Relaxed structures from a DFT study of Me-amd adsorbed on Ru(10-15) precovered with 13.3 O per nm²

They can include metastable forms and reference structures, such as a clean host or a free molecule. Learned potentials proposed many of the starting structures, and made any amorphous part.

A slab (C4H9N2O18Ru80), relaxed in rev-vdW-DF2 with the first 40 atoms held:
113
Lattice="12.5651 0 0 -1.1695 10.7792 0 0 0 25" pbc="T T F"
Ru 6.883 0.747 6
Ru 6.591 3.442 6
Ru 6.299 6.136 6
Ru 6.006 8.831 6
Ru 0.308 0.034 6.134
Ru 0.016 2.728 6.134
Ru -0.276 5.423 6.134
Ru -0.569 8.118 6.134
Ru 4.544 1.856 6.803
Ru 4.252 4.551 6.803
Ru 3.96 7.246 6.803
Ru 3.667 9.941 6.803
Ru 10.535 1.143 6.937
Ru 10.242 3.838 6.937
Ru 9.95 6.533 6.937
Ru 9.657 9.227 6.937
Ru 2.498 0.271 7.607
Ru 2.205 2.966 7.607
Ru 1.913 5.661 7.607
Ru 1.621 8.355 7.607
Ru 8.196 2.252 7.741
Ru 7.903 4.947 7.741
Ru 7.611 7.642 7.741
Ru 7.318 10.337 7.741
Ru 0.159 1.381 8.411
Ru -0.134 4.075 8.411
Ru -0.426 6.77 8.411
Ru -0.718 9.465 8.411
Ru 6.149 0.667 8.544
Ru 5.857 3.362 8.544
Ru 5.564 6.057 8.544
Ru 5.272 8.752 8.544
Ru 10.385 2.49 9.214
Ru 10.092 5.185 9.214
Ru 9.8 7.88 9.214
Ru 9.508 10.574 9.214
Ru 3.81 1.777 9.348
Ru 3.518 4.471 9.348
Ru 3.225 7.166 9.348
Ru 2.933 9.861 9.348
Ru 8.373 0.908 10.024
Ru 8.051 3.607 9.991
Ru 7.763 6.305 9.986
Ru 7.467 8.977 9.967
Ru 1.787 0.175 10.146
Ru 1.487 2.907 10.146
Ru 1.182 5.558 10.111
Ru 0.885 8.301 10.111
Ru 5.969 2.013 10.838
Ru 5.667 4.691 10.835
Ru 5.085 10.101 10.818
Ru 11.702 3.968 10.914
Ru 11.416 6.693 10.915
Ru 5.381 7.403 10.862
Ru 11.11 9.414 10.913
Ru 11.953 1.294 10.986
Ru 4.02 0.434 11.679
Ru 9.71 2.368 11.732
Ru 3.715 3.13 11.67
Ru 3.417 5.807 11.67
Ru 3.118 8.54 11.676
Ru 8.819 10.54 11.73
Ru 9.418 5.153 11.753
Ru 9.117 7.778 11.752
Ru 1.564 1.532 12.448
Ru 1.012 6.929 12.354
Ru 7.667 0.831 12.546
Ru 1.233 4.256 12.481
Ru 6.993 6.241 12.536
Ru 6.715 8.905 12.504
Ru 0.658 9.577 12.485
Ru 7.342 3.507 12.566
O 9.257 3.703 13.116
O 8.594 9.126 13.117
Ru 11.609 5.458 13.188
O 8.834 6.45 13.224
Ru 11.332 7.94 13.186
O 2.875 0.295 13.28
Ru 11.827 2.611 13.326
O 2.58 3.024 13.278
O 2.27 5.731 13.305
O 1.987 8.361 13.314
Ru 10.94 10.761 13.325
Ru 4.786 7.344 13.414
Ru 5.343 1.934 13.513
Ru 5.04 4.637 13.502
Ru 4.495 10.027 13.488
O 7.254 2.116 14.001
O 6.907 4.883 13.993
O 6.4 10.209 13.985
O 0.575 1.424 14.199
O 0.174 4.155 14.205
O -0.406 9.45 14.205
O 11.364 6.686 14.645
O 5.002 0.51 14.745
O 4.692 3.254 14.749
O 4.557 6.014 14.75
O 4.315 8.588 14.758
N 10.883 0.003 14.974
N 10.639 2.328 14.981
H 10.721 4.391 15.407
H 10.196 8.768 15.373
C 10.361 1.123 15.49
H 9.114 3.675 15.62
H 8.489 9.168 15.63
C 10.193 3.498 15.748
C 9.518 9.544 15.737
H 8.843 0.077 16.601
C 9.401 1.018 16.65
H 8.675 1.836 16.624
H 10.422 3.371 16.817
H 9.744 9.704 16.801
H 9.932 1.055 17.614

A slab (C4H9N2O18Ru80), relaxed in rev-vdW-DF2 with the first 40 atoms held:
113
Lattice="12.5651 0 0 -1.1695 10.7792 0 0 0 25" pbc="T T F"
Ru 6.883 0.747 6
Ru 6.591 3.442 6
Ru 6.299 6.136 6
Ru 6.006 8.831 6
Ru 0.308 0.034 6.134
Ru 0.016 2.728 6.134
Ru -0.276 5.423 6.134
Ru -0.569 8.118 6.134
Ru 4.544 1.856 6.803
Ru 4.252 4.551 6.803
Ru 3.96 7.246 6.803
Ru 3.667 9.941 6.803
Ru 10.535 1.143 6.937
Ru 10.242 3.838 6.937
Ru 9.95 6.533 6.937
Ru 9.657 9.227 6.937
Ru 2.498 0.271 7.607
Ru 2.205 2.966 7.607
Ru 1.913 5.661 7.607
Ru 1.621 8.355 7.607
Ru 8.196 2.252 7.741
Ru 7.903 4.947 7.741
Ru 7.611 7.642 7.741
Ru 7.318 10.337 7.741
Ru 0.159 1.381 8.411
Ru -0.134 4.075 8.411
Ru -0.426 6.77 8.411
Ru -0.718 9.465 8.411
Ru 6.149 0.667 8.544
Ru 5.857 3.362 8.544
Ru 5.564 6.057 8.544
Ru 5.272 8.752 8.544
Ru 10.385 2.49 9.214
Ru 10.092 5.185 9.214
Ru 9.8 7.88 9.214
Ru 9.508 10.574 9.214
Ru 3.81 1.777 9.348
Ru 3.518 4.471 9.348
Ru 3.225 7.166 9.348
Ru 2.933 9.861 9.348
Ru 8.358 0.897 9.977
Ru 8.054 3.599 10.001
Ru 7.782 6.309 9.987
Ru 7.483 8.99 9.966
Ru 1.767 0.172 10.141
Ru 1.479 2.904 10.148
Ru 1.173 5.565 10.111
Ru 0.873 8.295 10.104
Ru 5.943 2.03 10.836
Ru 5.661 4.686 10.84
Ru 5.385 7.407 10.823
Ru 5.097 10.083 10.813
Ru 11.698 3.961 10.923
Ru 11.417 6.695 10.925
Ru 11.108 9.421 10.928
Ru 11.972 1.297 10.975
Ru 3.98 0.446 11.631
Ru 3.72 3.137 11.647
Ru 3.404 5.798 11.638
Ru 3.113 8.525 11.641
Ru 9.721 2.419 11.777
Ru 9.415 5.135 11.767
Ru 9.102 7.802 11.785
Ru 8.826 10.473 11.789
Ru 1.589 1.53 12.441
Ru 1.028 6.941 12.366
Ru 7.529 0.831 12.503
Ru 1.245 4.272 12.467
Ru 6.986 6.208 12.525
Ru 0.701 9.57 12.493
Ru 7.316 3.521 12.63
Ru 6.635 8.899 12.559
O 9.359 0.989 13.139
O 9.226 3.747 13.176
Ru 11.618 5.46 13.197
O 8.828 6.434 13.203
Ru 11.35 7.955 13.197
O 8.509 9.088 13.201
O 2.919 0.313 13.281
Ru 11.891 2.632 13.343
O 2.595 3.037 13.26
O 2.303 5.733 13.294
O 2.053 8.359 13.335
Ru 11.013 10.746 13.341
Ru 4.807 7.406 13.362
Ru 4.531 9.972 13.363
Ru 5.312 1.92 13.496
Ru 5.016 4.659 13.498
O 7.185 2.08 14.044
O 6.876 4.904 14.038
O 0.64 1.431 14.201
O 0.222 4.187 14.21
O -0.336 9.435 14.218
O 5.789 8.81 14.443
O 11.356 6.689 14.647
O 5.217 0.377 14.713
O 4.704 3.241 14.734
O 4.583 6.143 14.708
N 11.024 0.008 15.039
N 10.777 2.343 15.045
H 10.889 4.394 15.51
H 10.39 8.8 15.488
C 10.508 1.133 15.552
H 9.261 3.708 15.662
H 8.66 9.14 15.67
C 10.333 3.507 15.82
C 9.671 9.555 15.813
H 8.789 1.828 16.641
H 9.003 0.074 16.672
C 9.536 1.03 16.704
H 10.524 3.359 16.892
H 9.848 9.734 16.884
H 10.046 1.108 17.677

A slab (C4H9N2O18Ru80), relaxed in rev-vdW-DF2 with the first 40 atoms held:
113
Lattice="12.5651 0 0 -1.1695 10.7792 0 0 0 25" pbc="T T F"
Ru 6.883 0.747 6
Ru 6.591 3.442 6
Ru 6.299 6.136 6
Ru 6.006 8.831 6
Ru 0.308 0.034 6.134
Ru 0.016 2.728 6.134
Ru -0.276 5.423 6.134
Ru -0.569 8.118 6.134
Ru 4.544 1.856 6.803
Ru 4.252 4.551 6.803
Ru 3.96 7.246 6.803
Ru 3.667 9.941 6.803
Ru 10.535 1.143 6.937
Ru 10.242 3.838 6.937
Ru 9.95 6.533 6.937
Ru 9.657 9.227 6.937
Ru 2.498 0.271 7.607
Ru 2.205 2.966 7.607
Ru 1.913 5.661 7.607
Ru 1.621 8.355 7.607
Ru 8.196 2.252 7.741
Ru 7.903 4.947 7.741
Ru 7.611 7.642 7.741
Ru 7.318 10.337 7.741
Ru 0.159 1.381 8.411
Ru -0.134 4.075 8.411
Ru -0.426 6.77 8.411
Ru -0.718 9.465 8.411
Ru 6.149 0.667 8.544
Ru 5.857 3.362 8.544
Ru 5.564 6.057 8.544
Ru 5.272 8.752 8.544
Ru 10.385 2.49 9.214
Ru 10.092 5.185 9.214
Ru 9.8 7.88 9.214
Ru 9.508 10.574 9.214
Ru 3.81 1.777 9.348
Ru 3.518 4.471 9.348
Ru 3.225 7.166 9.348
Ru 2.933 9.861 9.348
Ru 8.37 0.909 10.019
Ru 8.039 3.597 9.972
Ru 7.791 6.3 10.029
Ru 7.455 8.988 9.971
Ru 1.789 0.172 10.149
Ru 1.491 2.911 10.146
Ru 1.194 5.556 10.114
Ru 0.895 8.304 10.113
Ru 5.969 2.015 10.836
Ru 5.679 4.701 10.832
Ru 5.379 7.403 10.835
Ru 5.095 10.095 10.831
Ru 11.711 3.96 10.906
Ru 11.394 6.689 10.913
Ru 11.119 9.422 10.906
Ru 11.96 1.296 10.987
Ru 4.012 0.432 11.693
Ru 9.717 2.373 11.726
Ru 3.708 3.132 11.689
Ru 9.406 5.165 11.698
Ru 3.432 5.822 11.697
Ru 9.126 7.752 11.698
Ru 3.128 8.525 11.695
Ru 8.83 10.545 11.726
Ru 0.98 6.923 12.346
Ru 7.668 0.833 12.534
Ru 1.564 1.533 12.456
Ru 7.363 3.528 12.542
Ru 1.226 4.263 12.485
Ru 7.085 6.223 12.538
Ru 6.776 8.912 12.539
Ru 0.652 9.571 12.486
O 9.281 3.765 13.087
O 8.701 9.092 13.086
Ru 11.541 5.456 13.174
Ru 11.274 7.924 13.174
O 2.864 0.286 13.292
Ru 11.819 2.606 13.325
O 2.566 3.029 13.292
O 2.244 5.745 13.304
O 1.963 8.342 13.309
Ru 10.934 10.766 13.325
Ru 5.36 1.947 13.511
Ru 5.058 4.636 13.515
Ru 4.761 7.336 13.515
Ru 4.479 10.031 13.511
O 7.279 2.135 13.977
O 6.968 4.865 13.974
O 6.674 7.523 13.973
O 6.395 10.253 13.973
O 0.57 1.424 14.204
O 0.132 4.177 14.192
O -0.436 9.421 14.193
O 11.17 6.665 14.626
O 5.002 0.545 14.754
O 4.698 3.235 14.756
O 4.405 5.931 14.753
O 4.112 8.63 14.756
N 10.873 0.003 14.975
N 10.621 2.326 14.975
C 10.335 1.12 15.479
H 10.741 4.375 15.452
H 10.263 8.808 15.453
H 9.101 3.704 15.559
H 8.517 9.109 15.558
C 10.167 3.492 15.742
C 9.512 9.546 15.742
H 8.603 1.819 16.545
H 8.799 0.062 16.551
C 9.34 1.012 16.609
H 10.329 3.336 16.818
H 9.636 9.734 16.818
H 9.834 1.071 17.592

A slab (O18Ru80), relaxed in rev-vdW-DF2 with the first 40 atoms held:
98
Lattice="12.5651 0 0 -1.1695 10.7792 0 0 0 25" pbc="T T F"
Ru 6.883 0.747 6
Ru 6.591 3.442 6
Ru 6.299 6.136 6
Ru 6.006 8.831 6
Ru 0.308 0.034 6.134
Ru 0.016 2.728 6.134
Ru -0.276 5.423 6.134
Ru -0.569 8.118 6.134
Ru 4.544 1.856 6.803
Ru 4.252 4.551 6.803
Ru 3.96 7.246 6.803
Ru 3.667 9.941 6.803
Ru 10.535 1.143 6.937
Ru 10.242 3.838 6.937
Ru 9.95 6.533 6.937
Ru 9.657 9.227 6.937
Ru 2.498 0.271 7.607
Ru 2.205 2.966 7.607
Ru 1.913 5.661 7.607
Ru 1.621 8.355 7.607
Ru 8.196 2.252 7.741
Ru 7.903 4.947 7.741
Ru 7.611 7.642 7.741
Ru 7.318 10.337 7.741
Ru 0.159 1.381 8.411
Ru -0.134 4.075 8.411
Ru -0.426 6.77 8.411
Ru -0.718 9.465 8.411
Ru 6.149 0.667 8.544
Ru 5.857 3.362 8.544
Ru 5.564 6.057 8.544
Ru 5.272 8.752 8.544
Ru 10.385 2.49 9.214
Ru 10.092 5.185 9.214
Ru 9.8 7.88 9.214
Ru 9.508 10.574 9.214
Ru 3.81 1.777 9.348
Ru 3.518 4.471 9.348
Ru 3.225 7.166 9.348
Ru 2.933 9.861 9.348
Ru 8.354 0.896 9.988
Ru 8.048 3.6 10.006
Ru 7.78 6.309 9.991
Ru 7.476 8.989 9.967
Ru 1.169 5.563 10.113
Ru 0.87 8.296 10.107
Ru 1.766 0.173 10.153
Ru 1.479 2.903 10.164
Ru 5.66 4.682 10.845
Ru 5.388 7.411 10.828
Ru 5.104 10.093 10.829
Ru 11.966 1.295 10.914
Ru 5.949 2.023 10.852
Ru 11.681 3.989 10.891
Ru 11.414 6.695 10.934
Ru 11.098 9.391 10.896
Ru 3.973 0.448 11.64
Ru 3.395 5.796 11.639
Ru 3.108 8.525 11.645
Ru 3.715 3.131 11.654
Ru 9.719 2.408 11.769
Ru 9.419 5.127 11.775
Ru 9.103 7.808 11.79
Ru 8.819 10.483 11.783
Ru 1.021 6.939 12.373
Ru 7.594 0.821 12.535
Ru 1.544 1.522 12.486
Ru 1.22 4.282 12.495
Ru 6.988 6.21 12.527
Ru 0.675 9.561 12.524
Ru 7.34 3.52 12.64
Ru 6.656 8.901 12.585
O 9.476 1.003 13.205
Ru 11.882 2.656 13.188
O 9.274 3.728 13.2
Ru 11.597 5.451 13.225
O 8.832 6.433 13.199
Ru 11.326 7.96 13.223
O 8.555 9.108 13.222
Ru 11.001 10.725 13.195
O 2.905 0.323 13.288
O 2.579 3.023 13.262
O 2.301 5.726 13.296
O 2.042 8.368 13.336
Ru 4.809 7.406 13.363
Ru 4.535 9.964 13.367
Ru 5.32 1.912 13.499
Ru 5.019 4.654 13.498
O 7.189 2.072 14.03
O 6.876 4.903 14.031
O 0.437 1.409 14.23
O 0.15 4.126 14.232
O -0.425 9.482 14.241
O 5.784 8.804 14.444
O 5.204 0.372 14.703
O 4.69 3.232 14.718
O 4.571 6.135 14.697
O 11.399 6.697 14.656
